DFT results

## tetragonal In2Sc6CN [P4/mmm], superlattice with 1/1 periodicity
PBEsol results
mean density of states in a window of roughly ±0.4 eV centred on E_F: 0.368 states/eV per atom